We ran HSE06 hybrid DFT on the (010) surface plane of CaLaNiCu (Amm2) (d_slab = 5.9 Å) and found that its calculated bandgap energy is 0.00 eV.